DFT results

We ran r2SCAN ΔSCF on r2SCAN+rVV10 geometries on a surface Mo atom (bonded to 10 Mo, and to O of the adsorbate; 0.2 Å above the adsorbate-free surface's top heavy atom; one of 2 alike) beside intact adsorbed Ti(OMe)4 on adsorbate-free Mo(110) (areal coverage of 0.89 per square nanometer) (remark: its lab check passed, but had no case like this) and found that its core-level Mo 3d5/2 binding energy (from the Fermi level, calibrated to one measured line) is 227.96 eV, its core-level Mo 3d5/2 binding-energy shift (relative to the substrate's own line) is 0.07 eV, its initial-state part of the Mo 3d5/2 shift (relative to the substrate's own line) is 0.21 eV and its final-state (screening) part of the Mo 3d5/2 shift (relative to the substrate's own line) is -0.14 eV.